formula	space group	system	theory	result
(100) ZnNiHf2N surface	P4/nmm	10.2 Å thick layer	HSE	density of states within about 0.2 eV of the Fermi energy 0.388 states/eV per atom
BiCdRbBr6	P312	-	PET-OMAD-S (machine-learned potential)	volume 37.7 Å3/atom